{"formula": "Ru(10-10) with 1.1 O/nm² on the terrace", "case": "etch step *Ru + *O → RuO(g) (the Ru is an adatom, and takes O from the terrace), in-plane supercell area: 0.92 nm2", "xc": "r2SCAN+rVV10", "remark": "a structure isn't fully relaxed; its electronic state is in doubt; r2SCAN+rVV10's magnetism here may be an artefact", "Ru-O distance at the transition state (a bond that the reaction forms) [Å]": 2.44, "Ru-O distance at the transition state (a bond that the reaction breaks, shortest of 3) [Å]": 2.02, "Ru-O distance at the transition state (a bond that the reaction breaks, longest of 3) [Å]": 2.10, "lower bound on the transition state's imaginary frequency [cm-1]": 79}